{"formula": "low-cristobalite SiO2(101) (single-silanol coverage: 4.9 nm⁻²)", "case": "band of the bend of OH bonded to Si (mixed with the Si-O stretch of OH bonded to Si; motion of the slab's own bonds; the higher in wavenumber of 2 such; 2 modes per cell) at the reacting site before the step O-SiMe3* + AlMe3 → O-AlMe2* + SiMe4 (earlier: SiMe3(NMe2) binds at O-H and loses NMe2 as HNMe2), 1.6 nm² cell", "xc": "r2SCAN+rVV10", "contribution of the assigned motion to the band [%]": 45}